r2SCAN+U+rVV10 gives FeAl2I8 (C2/m) an E_form of -0.66 eV per atom.
r²SCAN predicts that Fe₂Al (C2/m) has an E_form of -0.17 eV per atom.
r2SCAN+rVV10 predicts that TmSb (Fm3̄m) has an E_form of -1.33 eV per atom.
r2SCAN+rVV10 gives Cs₂InSb (Amm2) an E_form of -0.48 eV per atom.
r2SCAN+U+rVV10 predicts that KHgMnBr₆ (P3̄1c) has an E_form of -0.96 eV per atom.
r²SCAN predicts that Ta3NbGa2C2 (P3m1) has an E_form of -0.59 eV per atom.
r2SCAN+rVV10 gives BaSnSb (P4/nmm) an E_form of -0.74 eV per atom.
r²SCAN predicts that YCoZn₄ (Pmma) has an E_form of -0.21 eV per atom.
r²SCAN gives CsGaTiO₄ (Cm) an E_form of -2.61 eV per atom.
r2SCAN+rVV10 predicts that MgZrCl₆ (P3̄1c) has an E_form of -2.20 eV per atom.
r²SCAN predicts that BaRuRhGe₂ (I4̄m2) has an E_form of -0.69 eV per atom.
r²SCAN gives NaSn₄(PO₄)₃ (R3c) an E_form of -2.07 eV per atom.
r2SCAN+U predicts that Cs₂MnP₂O₇ (Pnma) has an E_form of -2.53 eV per atom.
r²SCAN predicts that LiTl₂AlCl₆ (Fm3̄m) has an E_form of -1.62 eV per atom.
r²SCAN gives Ca₃Ag₂Au₉ (Immm) an E_form of -0.50 eV per atom.
r²SCAN predicts that Ta₅Fe (C2/m) has an E_form of 0.02 eV per atom.